Simulation summary

| Crystal | Case | Theory | Remark | Quadrupole coupling C_Q of ¹⁷O [MHz] |
|---|---|---|---|---|
| InGaZnO₄ in the amorphous state | O atom (bonded to 2 In and 1 Zn; 3.34 Å from the defect) at an O vacancy holding two H (charge 0; as one H on metal and a hydroxyl; the missing O was bonded to 3 In; nearest metals In at 2.0 Å, In at 2.1 Å, In at 2.3 Å, Zn at 3.0 Å and Zn at 3.2 Å) | HSE06 on r2SCAN geometries | such values missed their lab check; a learned potential made the glass; it may ionize in a larger cell; includes a lasting rearrangement of the glass | 3.57 |